DFT results

cubic Mg1 O1 (Fm-3m), Ga(Mg)-Ti(Mg) pair, energetically preferred configuration in each charge state; r2SCAN (remark: the pair may not be bound; the supercell may bias an open shell's anisotropy; not checked against measurements); minimum dE_f/dε over defect orientations for biaxial tensile strain in the (001) plane, q = +2, E_F at the VBM -75 meV/%; largest (most positive) strain derivative of the formation energy among defect orientations, (001) biaxial tension, charge state +2, Fermi level at the valence band maximum -37 meV/%; rate of change of the formation energy with uniaxial-stress tensile strain along [110], q = +2, Fermi energy at the valence band edge, lowest value over orientations -40 meV/%; max. dE_f/dε over orientations (uniaxial stress ∥ [110], tensile ε > 0, q = +2, E_F = E_VBM) -18 meV/%
diamond-cubic Ge (Fd-3m), Nb(Ge), energetically preferred configuration in each charge state; r2SCAN; one third of the trace of the isotropic elastic dipole tensor, Tr(P)/3, in the -1 charge state with the Fermi energy at the valence-band edge (positive if the defect expands the lattice) 4.7 eV
otherwise clean GaN(10-10) surface, reaction NH3(g) + C2H5* → NH2* + C2H6(g) (exchange with a surface group; the molecule's H atom bonds to the surface group's C atom, and the rest of the molecule stays on the surface) at a surface Ga atom, adjacent N-H group, surface supercell of 1.32 nm²; HSE06-D3(BJ)//r2SCAN+rVV10 (remark: not checked against measurements); precursor-state adsorption energy before reaction (negative = bound) -1.67 eV; E_rxn (separated products vs. separated reactants) -0.32 eV; reaction energy ΔE, separated reactants → adsorbed products (before desorption) -0.22 eV
LiF (bulk) (Fm-3m), etch reaction LiF(s) + Hdmae(g) → Li(dmae)(g) + HF(g) (dmae = 2-dimethylaminoethoxide); RPBE//r2SCAN+rVV10 (remark: only r2SCAN+rVV10 has a lab check's verdict); overall reaction energy, normalized per atom removed 2.73 eV
m-HfO₂, Sr(Hf)-Cuᵢ pair, charge 0, spin 1/2, about C1 symmetry, nucleus: Cu with 4 O at 1.90 to 1.93 Å and 2 Hf at 2.55 Å, part of the defect and with the most spin; HSE06 (remark: not checked against measurements); ⁶³Cu quadrupole coupling constant C_Q 16.0 MHz; quadrupole asymmetry parameter 0.54
V_O in a-In-Ga-O (In:Ga = 1:1), E_F at CBM, ½O₂ as reference state, 180-atom structure no. 1; HSE06 (remark: a learned potential made the glass; not checked against measurements); lowest defect formation energy over all sites, charge state +2 1.53 eV
hexagonal Nb1 Si2 (P6₂22), suspended (0001)-oriented film, 2.2 nm in thickness,, 10 atomic layers thick, [11-20] transport direction, T = 300 K; PBEsol + non-self-consistent spin-orbit coupling on rescaled r2SCAN geometries (remark: not checked against measurements); Sharvin conductance per width G_Sh/W at a Fermi-level offset of -0.2 eV 9.99 G₀/nm; Sharvin conductance per width G_Sh/W at a Fermi-level offset of -0.1 eV 10.6 G₀/nm; Sharvin conductance per width G_Sh/W at a Fermi-level offset of +0.1 eV 10.3 G₀/nm; Sharvin conductance per width G_Sh/W at a Fermi-level offset of +0.2 eV 9.66 G₀/nm
amorphous SiO₂ surface model (OH coverage = 4.1 nm⁻²), band of the antisymmetric Si-O stretch of OH bonded to Si (one mode per cell) at the reacting site before the step (O)2Hf(NEtMe)2* + H2O → (O)2Hf(NEtMe)(OH)* + HNEtMe (earlier: Hf(NEtMe)4 binds at O-H and loses NEtMe as HNEtMe, then the grafted group loses NEtMe as HNEtMe to another O-H), 1.5 nm² supercell; rev-vdW-DF2 (remark: such values missed their lab check in r2SCAN+rVV10; one small patch, and a learned potential made the glass); harmonic vibrational frequency 994 1/cm